DFT results

Task: estimate the r2SCAN-D4/SMD//B3LYP-D4 result for the aqueous cleavage of the Ge-Si bond of GeH2(SiH3)-SiH3 (a cluster model of SiGe) by two HF (3 further explicit waters, etchant at 1 mol/L, its parts already together, direct path with no adduct) (remark: this method missed its lab check).
Answer: Gibbs free energy of the reactant complex relative to the separated reactants at 25 °C 30.1 kJ mol⁻¹, ΔG(25 °C) for separated reactants → TS (Ge–Si cleavage with Ge–F formation and 4 H transfers) 171.8 kJ mol⁻¹ and ΔG of the product complex vs. separated reactants (25 °C) 31.3 kJ mol⁻¹

Q: What does ωB97M-V//ωB97X-D3(BJ) give for gaseous H5B3N3 (SMILES [B]1NBNBN1) (remark: not checked against measurements)?
A: The adiabatic ionization potential is 6.55 eV.

Q: What does r2SCAN+rVV10 give for MoF6 adsorbed on α-cristobalite SiO2(101) with a mixed termination of 2.4 trimethylsiloxy and 2.4 OH nm⁻² (coverage 0.61 × 10¹⁴ cm⁻², molecular state) (remark: not checked against measurements; one of several forms of this termination)?
A: The binding energy to the surface (negative if bound) is -0.40 eV.

Task: estimate the PBE0-D3(BJ) result for the gas-phase reaction Al(CH3CH(CH2)CH3)2(MeCp) → Al(CH3CH(CH2)CH3)(MeCp)(CH3) + CH3CHCH2 (remark: the same calculation in ωB97M-V missed its lab check on main-group barriers; a bond opens before this saddle, over an unknown barrier).
Answer: single-step activation enthalpy at 298 K 169.5 kJ mol⁻¹ and ΔS‡(298 K, 1 bar), single step -14 J/(mol K)

Task: estimate the HSE06 on r2SCAN geometries result for 4H-SiC (P63mc) with Sn on 2.08% of the Si sites (1.0×10²¹ cm⁻³) (periodic array of neutral dopants, site beside 4 C (hexagonal), at the undoped r2SCAN lattice, site symmetry 3m, no spin-orbit coupling) (remark: not checked against measurements; another form is close in energy, and other methods may prefer it).
Answer: host-band free-carrier count per dopant 0.00 and calculated E_LUMO − E_HOMO of the doped cell over the sampled k-points 3.116 eV

Q: What does RPBE ΔSCF on r2SCAN+rVV10 geometries give for a C atom (bonded to 2 C and 2 Co) of intact adsorbed dicobalt hexacarbonyl tert-butylacetylene on clean Rh(111) surface (surface coverage 1.01 nm⁻²) (remark: its lab check passed, but had no case like this; at best metastable, as a reacted form is lower)?
A: The binding energy of the C 1s photoemission line (zero at the Fermi level, calibrated using one measured line) is 283.73 eV.

Q: What does ωB97M-V//r2SCAN+rVV10 give for the reaction Ga* + 3 F* + 2 HI(g) → Ga vacancy + GaFI2(g) + 2 HF(g) at a top Ga atom (originally bonded to 3 F and 2 O) on fluorinated (010)-oriented beta-phase Ga2O3, fluorine areal density 11.6×10¹⁴ cm⁻² (periodic surface cell, 1.37 nm² in area) (remark: r2SCAN+rVV10 missed its lab check on which materials etch; the surface is metastable, as it has a lower form)?
A: The energy of the overall reaction per atom removed is 3.71 eV.

Q: What does ωB97M-V//ωB97X-D3(BJ) give for the dissociative attachment of a free electron to C3F3 (gas phase, products CFCCF⁻ and F) (parent molecule: trifluoropropargyl radical) (remark: not checked against measurements)?
A: The thermodynamic threshold energy at 0 K is 3.00 eV.

Task: estimate the PW6B95-D3(BJ)//ωB97X-D3(BJ) result for the gas-phase protolysis InCp + HCOOH → In(HCOO) + CpH.
Answer: heat of reaction ΔH at 298 K 5.4 kJ mol⁻¹

Q: What does TASK give for a Si dangling bond (backed by three Si) near the interface of Si2N2O on Si(001) (1.0 Å into the Si from interface 2) (remark: one site in one model; one charge is only metastable; the same calculation in HSE06 failed its lab check)?
A: The E_t − E_v (+1/0), Si is -0.29 eV.

Q: What does HISS give for missing O atom near the interface of amorphous HfO2 with amorphous InGaZnO4 (z = 0.7 Å into a-HfO2 (z = 0 at interface 2), bonding neighbors: 2 Hf, 1 Zn) (remark: one site in one model; one charge is only metastable; a lower structure may be missing; the same calculation in HSE06 missed its lab check)?
A: The E(+2/0) − E_V, with E_V of amorphous InGaZnO4 is 4.29 eV.

Q: What does r2SCAN + SOC + Boltzmann transport with a constant mean free path give for LaIr3Ge2 [P6/mmm] (r2SCAN-optimized geometry) (remark: the same calculation in r2SCAN missed its lab check; so anisotropic that a polycrystal's value can lie far from the mean)?
A: The single-band carrier concentration at 295 K from the absolute value of the mean R_H is 1.62 ×10²² cm⁻³ and the μ_H(295 K) per nm of mean free path is 2.05 cm2/V·s.

Q: What does DFT (r2SCAN) give for ruthenium aluminide [Pm-3m] (pulled along [100] under a steady isostatic pressure of 8 GPa, otherwise free to deform, stress and strain zeroed after pressurization)?
A: The shortest Ru–Ru bond length at peak stress among bonds present in the unstrained crystal is 2.82 Å, the largest separation of initially neighboring ruthenium atoms at the highest stress reached is 3.43 Å, the shortest Al–Al bond length at peak stress among bonds present in the unstrained crystal is 2.82 Å, the largest separation of initially neighboring aluminum atoms at the highest stress reached is 3.43 Å, the shortest Ru–Al bond length at peak stress among bonds present in the unstrained crystal is 2.63 Å and the longest Ru-Al distance at maximum stress among pairs that are neighbours in the undeformed lattice is 2.63 Å.

Q: What does r2SCAN + Boltzmann transport with electron-phonon scattering give for Pt2CuIn [P4/mmm] (remark: this method missed its lab check)?
A: The phonon-limited electrical resistivity along a at 295 K is 8.87 μΩ·cm, the electron-phonon resistivity at 295 K along [001] is 5.23 μΩ·cm, the phonon-limited resistivity 3/Tr(σ) at 295 K is 7.20 μΩ·cm and the phonon-limited electron mean free path at 295 K, calculated as ρλ divided by the phonon-limited resistivity is 21.0 nm.

Q: What does harmonic transition-state theory on r2SCAN+rVV10//rev-vdW-DF2 give for the elementary step hfac* + N2H4* → H(hfac)* + NH2NH* over Ru(0001) (Hhfac: hexafluoroacetylacetone (enol), hfac: hexafluoroacetylacetonate) (remark: the same calculation in rev-vdW-DF2 missed its lab check on barriers)?
A: The log10 k_b (s⁻¹ per site, unit coverages) at 300 °C is 8.1.

Task: estimate the LAK ΔSCF on r2SCAN geometries result for a Zn atom (with a share of the trapped electrons; neighbours O at 1.96, 2.01 and 2.10 Å; nearest metal In at 2.75 Å; 1.94 Å from the defect) at an O vacancy holding one H (charge -1; as H on metal; the missing O was bonded to 2 In and 2 Zn; nearest metals In at 1.7 Å, Zn at 1.9 Å, Zn at 2.0 Å, Zn at 2.6 Å and Zn at 3.3 Å) in amorphous In-Ga-Zn oxide (In:Ga:Zn = 1:1:2) (remark: not checked against measurements; a learned potential made the glass; it may ionize in a larger cell; metals trap two of the electrons, and in HSE06 such forms are almost never as stable as charge +1; includes a lasting rearrangement of the glass; without the cell's charged background, about 0.2 eV higher per unit of positive charge).
Answer: zinc 2p core-level binding energy minus its mean value in the film without defects -0.28 eV